Computed values

According to rev-vdW-DF2, AlH₂(N(CH₃)₃) on the Al/Ni-terminated NiAl(110) surface has a nearest surface Ni distance from adsorbate Al of 2.40 Å, a shortest bond from adsorbate Al to surface Al of 2.86 Å, a nearest surface Ni distance from adsorbate H of 1.59 Å, a d_Al–N of the adsorbed species of 2.10 Å, a maximum C-N bond length within the adsorbate of 1.49 Å and a maximum Al-H bond length within the adsorbate of 1.83 Å. According to r2SCAN+rVV10, HBr-covered Si(100), 6.8 molecules/nm² adsorbed on the clean p(2×2) buckled-dimer reconstruction (cell area 1.18 nm²) (remark: a rebuilt layer, which a real surface needn't reach) has a mean atoms-in-molecules (AIM) charge by Bader partitioning for added H with Si coordination number 1 of -0.65 e and a ⟨d(H–Si)⟩ for added H bonded to 1 Si of 1.477 Å. According to optB88-vdW//rev-vdW-DF2, the reaction Mo(NH2)F4* → MoF4* + NH2* on Mo/N-terminated β-Mo2N(001) (remark: this method puts whole depositions too far uphill) has a reaction energy relative to isolated adsorbed species, without coadsorbate interactions of 0.11 eV. According to r2SCAN+rVV10//rev-vdW-DF2, breakdown of Mo(CH₂CHCH₂)(CO) already adsorbed on molybdenum (321) into Mo(CH₂CHCH₂)* and CO* (remark: this method puts whole depositions too far uphill) has a reaction energy relative to isolated adsorbed species, without coadsorbate interactions of 0.47 eV. According to r2SCAN-D4//ωB97X-D3(BJ), the gas-phase ionizing electron–SnOI₂ collision yielding I + SnOI⁺ + 2e with the ion in a rearranged structure (remark: not checked against measurements) has a 0 K thermochemical limit for the reaction of 9.62 eV. At the HSE06 on r2SCAN geometries level, a Ga atom (bonded to 4 O; 3.97 Å from the defect) at interstitial H (charge +1; as a hydroxyl; nearest metals Zn at 2.3 Å, Ga at 2.4 Å, Zn at 2.6 Å, Zn at 2.8 Å and Ga at 3.1 Å) in amorphous gallium zinc oxide with an atomic Ga:Zn ratio of 2:1 (remark: such values missed their lab check; a learned potential made the glass) shows a ⁷¹Ga QCC (C_Q) of 15.5 MHz. According to LC-ωPBE-D3(BJ)/SMD//B3LYP-D4, aqueous-phase oxidation by peroxyacetic acid of the Si-Si bond in silicon modeled as a SiH(SiH₃)₂-SiH₃ cluster (+3 explicit H2O, 1 M etchant, 1-step oxidation) (remark: this method missed its lab check) has a Gibbs energy change ΔG for forming the prereaction complex from the separated reactants at 25 °C of 18.3 kJ mol⁻¹, a Gibbs energy of the transition state relative to the separated reactants (2 Si-O bonds form, Si-Si breaks, O-O breaks and 2 H transfers, 25 °C) of 125.2 kJ/mol and a ΔG of the product complex vs. separated reactants (25 °C) of -447.2 kJ mol⁻¹. At the ωB97M-V without VV10//ωB97X-D3(BJ) level, gaseous BF (name: boron monofluoride) shows a dipole moment of 0.91 D and a rotationally averaged electronic polarisability in the static limit of 3.04 Å^3. According to transition-state theory on rev-vdW-DF2//r2SCAN+rVV10, tricarbonyl(cycloheptatriene)molybdenum adsorbed on bare Cu(111) (0.88 nm² cell, gas at 10 Pa) (remark: this method missed its lab check on desorption; the adsorbed molecule has a nearly broken bond) has a lg θ_eq for molecular adsorption at 250 °C, with no reactions considered of -6.5. At the rev-vdW-DF2 level, the reaction NH2NH* → NHNH* + H* on Rh(211) (remark: this method missed its lab check) shows an E_a from the adsorbed reactant of 0.96 eV. According to HSE06 (relaxed in HSE06), a single H2O inserted as an intact molecule or an OH pair into an a-InGaZnO₄ model cooled at 3 K/ps (at a site beside a void where it rests at charge 0 as two hydroxyls, with O bonded to Zn at 1.94 Å, Zn at 2.10 Å, In at 2.24 Å, and O bonded to Zn at 2.13 Å, In at 2.23 Å, In at 2.26 Å) (remark: a learned potential made the glass; not checked against measurements, and a related check on crystals missed; one site in one model) has an energy of the dissociated state (two OH groups) relative to the molecular state of -0.56 eV. According to LAK + Landauer transport, F at the symmetric tilt GB in hcp Ru with boundary plane (101̄1) and tilt axis [12̄10] (substitutional at Ru site, 2.53 solute atoms/nm²) (remark: the same calculation in r2SCAN missed its lab check on pure metals' clean boundaries) has an additional specific resistance due to the solute of 0.366 fΩ m², a RA of 0.653 fΩ m², an average electron reflection coefficient of 51.6 % and a conductance per area from the Landauer formula of 0.7893 ×10¹⁵ S/m².